[HSE06] Sr3Pb2Nb4O15 (P3m1): ΔEf = -2.7 eV atom⁻¹
[MACE-MPA-0 (machine-learned potential)] TaTiSi (P4/mbm): ΔEf = -0.6 eV atom⁻¹
[rev-vdW-DF2] Ag2Se3STa2O14 (Pm): ΔEf = -1.5 eV atom⁻¹
[HSE06] LaLu3Co2Sn5 (Cm): ΔEf = -0.5 eV atom⁻¹